Simulation summary

formula, symmetry, system, theory, remark, result
HfTi₂C₃ (hafnium titanium carbide), "P3m1, no. 156", -, MACE-MPA-0 (machine-learned potential), doubtful, formation energy -0.64 eV per atom
TiGe₂O₆, "P3̄1m, no. 162", -, SevenNet-l3i5 (machine-learned potential), -, shear modulus (Hill average) 120.3 GPa; Young's modulus (Hill average) 303.7 GPa; elastic constant C11 380.5 GPa; elastic constant C12 151.4 GPa; elastic constant C13 136.9 GPa; elastic constant C33 313.1 GPa
NbWSe₂Te₂, "P3m1, no. 156", -, rev-vdW-DF2, -, density of states within about 0.2 eV of the Fermi level 0.561 states/eV per atom; shear modulus (Hill average) 22.38 GPa; Young's modulus (Hill average) 57.08 GPa; elastic constant C11 131.9 GPa; elastic constant C12 35.57 GPa; elastic constant C13 11.80 GPa
RbVBr₆ (rubidium vanadium bromide), "C2/m, no. 12", lattice parameters set to RbVCl₆ values, DFT (PBEsol), without LO-TO splitting, highest zone-center phonon 238 cm⁻¹
intermetallic SrAuSn, "P6₃/mmc, no. 194", -, WC, doubtful: it relaxed to a cell whose proportions differ from the given one's by over 8%; without LO-TO splitting, highest zone-center phonon 163 cm⁻¹
AgAuIn₂S₄ (silver gold indium sulfide), "I4̄, no. 82", -, r2SCAN+SOC, -, calculated smallest direct gap 0.160 eV
GeH₄ (germane), "I4̄3m, no. 217", -, r2SCAN+D3(BJ), doubtful: two programs disagree under rev-vdW-DF2, volume 13.9 Å³ per atom
RbMgSb (rubidium magnesium antimonide), "P4/nmm, no. 129", -, DFT (PBEsol), without LO-TO splitting, highest zone-center phonon 258 cm⁻¹